| Formula | System | Theory | Theoretical largest gap near E<sub>F</sub> [eV] | Theoretical energy gap between occupied and unoccupied states [eV] | net spin magnetic moment per cell [μB] | Largest local spin magnetic moment μ<sub>spin</sub> [μB] |
|---|---|---|---|---|---|---|
| HP3-SiS<sub>2</sub> | Nb substitutional on Si (Nb<sub>Si</sub>), on 1 of 8 sublattice sites | HSE | 1.770 | 1.770 | 1 | 0.625 |